PuSn2 (001) (I41/amd, no. 141), top layer Sn, then Pu by DFT (r2SCAN) → azimuthally averaged tensile surface stress 0.1 N/m
epsilon-diiron nitride (10-10), top layer a half layer of Fe2N, then Fe2N and Fe2N by DFT (r2SCAN) → azimuthally averaged tensile surface stress 1.0 N/m
marcasite-type ruthenium dinitride (010), top layer N, then Ru by DFT (r2SCAN) → azimuthally averaged tensile surface stress -4.1 N/m
zinc-blende gallium(III) antimonide (110) (F-43m, no. 216), top layer GaSb, then GaSb by r2SCAN+rVV10 → azimuthally averaged tensile surface stress 0.5 N/m
Sc2InSe4 (023) (Cmcm, no. 63), top layer a half layer of Se, then Se and Se by DFT (r2SCAN) → azimuthally averaged tensile surface stress -0.1 N/m
SrIr4B4 (130) (P42/n, no. 86), top layer B, then B and Ir by DFT (r2SCAN) → azimuthally averaged tensile surface stress 1.2 N/m
CuP10 (-111) (P-1, no. 2), top layer P, then 2 Cu by r2SCAN+rVV10 → azimuthally averaged tensile surface stress 0.1 N/m
YNiO3 (Pnma), (121) surface, ending in O over 4 O and Y by DFT (r2SCAN) → azimuthally averaged tensile surface stress 1.0 N/m
Zr3Pt4 (11-20) (R-3, no. 148), top layer a half layer of Pt, then Zr by DFT (r2SCAN) → azimuthally averaged tensile surface stress 1.6 N/m
Eu4As2O (I4/mmm), (001) surface, ending in Eu over As by r2SCAN+rVV10 → azimuthally averaged tensile surface stress 0.9 N/m
Rb4P21I (001) (Cmcm, no. 63), top layer a half layer of Rb, then 2 P by r2SCAN+rVV10 → azimuthally averaged tensile surface stress -0.1 N/m
inverse spinel Zn2SnO4 (Imma), (110) surface, ending in half a plane of Zn over ZnSnO4 by DFT (r2SCAN) → azimuthally averaged tensile surface stress 0.7 N/m